Formula & Symmetry & observed & Functional & Result \\
\hline
PdCu2Rb2Br6 & C2/m, no. 12 & - & r2SCAN+rVV10 shifted to the HSE06 gap & real part of the refractive index at 589 nm with the electric field 8° off the a axis 1.99; refractive index approximately perpendicular to (001) at a wavelength of 589 nm 3.04; refractive index along the b axis at 589 nm 4.04 \\
Pa2O2Se2S & R-3m, no. 166 & - & r2SCAN+rVV10 shifted to the HSE06 gap & refractive index at 589 nm (E ⊥ c) 4.23; real part of the refractive index for E ∥ c at 589 nm 3.88 \\
Ce3N4 & R-3m & - & r2SCAN shifted to the HSE06 gap & refractive index at 589 nm (E ⊥ c) 3.82; real part of the refractive index for E ∥ c at 589 nm 3.68 \\
PrBS3 & Pna2_1, no. 33 & - & r2SCAN shifted to the HSE06 gap & real part of the refractive index for E ∥ a at 589 nm 2.50; refractive index along the b axis at 589 nm 2.63; real part of the refractive index for E ∥ c at 589 nm 2.61 \\
Pb2O5S & C2/m, no. 12 & refractive index 1.99 (lanarkite, at 589 nm, single tabulated index) & r2SCAN shifted to the HSE06 gap & refractive index at 589 nm nearly parallel to a* 1.96; refractive index along the b axis at 589 nm 1.99; refractive index at 5° from [001] at a wavelength of 589 nm 2.03 \\
RuNaKF6 & P-31c, no. 163 & - & r2SCAN shifted to the HSE06 gap & refractive index at 589 nm (E ⊥ c) 1.50; real part of the refractive index for E ∥ c at 589 nm 1.48 \\
C12H16S2 & Pc & - & r2SCAN+rVV10 shifted to the HSE06 gap & real part of the refractive index at 589 nm with the electric field 30° off the a axis 1.64; refractive index along the b axis at 589 nm 1.83; refractive index at 35° from [001] at a wavelength of 589 nm 1.93 \\
Cu2GdO4 & I4_1/a, no. 88 & - & r2SCAN shifted to the HSE06 gap & refractive index at 589 nm (E ⊥ c) 3.33; real part of the refractive index for E ∥ c at 589 nm 4.10 \\
CeSr2NaS4 & P2/m, no. 10 & - & r2SCAN+rVV10 shifted to the HSE06 gap & real part of the refractive index at 589 nm with the electric field 43° off the a axis 2.05; refractive index along the b axis at 589 nm 2.07; refractive index at 24° from [001] at a wavelength of 589 nm 2.12 \\
C15H11BrO & P-1 & - & r2SCAN+rVV10 shifted to the HSE06 gap & index of refraction at 589 nm for light polarized almost perpendicular to the ac-plane 1.63; real part of the refractive index at 589 nm with the electric field 21° off the a axis 1.95; refractive index at 22° from [001] at a wavelength of 589 nm 2.42 \\
Tl3POS3 & P6_3, no. 173 & - & r2SCAN+rVV10 shifted to the HSE06 gap & refractive index at 589 nm (E ⊥ c) 2.59; real part of the refractive index for E ∥ c at 589 nm 2.51 \\
K4Na2BiSb & P-6m2 & - & r2SCAN shifted to the HSE06 gap + SOC & refractive index at 589 nm (E ⊥ c) 3.06; real part of the refractive index for E ∥ c at 589 nm 2.93 \\